* GeO5SnZn [C2/c, No. 15]: LAK (remark: doubtful: it includes the strain energy of another functional's geometry) formation enthalpy -1.91 eV atom⁻¹
* KInBiH (potassium indium bismuth hydride) [P3m1, No. 156]: DFT (LDA) (remark: doubtful: the gap is so narrow that the bands may be inverted) hole effective mass (harmonic mean over directions) 0.091 m0
* intermetallic WCo2Pt [P4/mmm, No. 123]: DFT (r2SCAN) average Fermi velocity 2.281 10⁵ m/s, Poisson's ratio from the Hill-averaged bulk and shear moduli 0.291, polycrystalline P-wave velocity 5.552 km/s, vt (polycrystal) 3.013 km/s, Debye temperature from elastic constants 429.2 K
* InGa6P7 (indium gallium phosphide) [I-4m2, No. 119], (110)-plane biaxial strain: +2%: hybrid DFT (HSE06) cell parameter a 3.904 angstrom, unit-cell parameter c 39.53 angstrom, mass per unit volume 4.137 g cm⁻³, avg. NN distance rNN 2.399 angstrom, shortest Ga nearest-neighbour distance 2.383 angstrom, maximum first-shell Ga–neighbour separation r_max 2.392 angstrom